Computed values

- low-density a-InGaZnO4 model with ρ = 4.75 g·cm⁻³, Ga atom (neighbours O at 1.87, 1.87 and 1.90 Å; H at 1.58 Å; nearest metal Ga at 2.81 Å; 1.58 Å from the defect) at an O vacancy holding one H (charge -1; as H on metal; the missing O was bonded to 1 Ga and 2 Zn; nearest metals Ga at 1.8 Å, Zn at 2.3 Å, Zn at 2.7 Å, In at 3.1 Å and Ga at 3.8 Å): LAK on r2SCAN geometries (remark: such values missed their lab check; a learned potential made the glass; metals trap two of the electrons, and in HSE06 such forms are almost never as stable as charge +1) ⁷¹Ga quadrupole coupling constant (C_Q) 25.0 MHz, asymmetry parameter η of the electric field gradient tensor 0.49